First-principles data

With OFR2, we obtain for a neutral Pt-on-Zr antisite defect (PtZr) in MgZr2Pt2 [P4/mbm] (30-atom host supercell) a density of states within about 0.4 eV of the Fermi level of 0.665 states/eV per atom.
Experimentally, FeAl (Pm-3m) has a = 2.91 Å (B2). With DFT-PBEsol, we obtain for B2 FeAl a lattice constant a of 2.845 Å.
With rev-vdW-DF2, we obtain for the (110) surface of Heusler ZrNi2Ga [Fm-3m] (8.5 Å thick film) (remark: doubtful: it includes the strain energy of another functional's geometry) a surface energy of 1.78 J/m².
With HISS, we obtain for a neutral Y-on-Zn antisite in Y3Zn2Si4 [C2/m] (27-atom cell) a density of states within about 0.4 eV of the Fermi level of 0.268 states/eV per atom.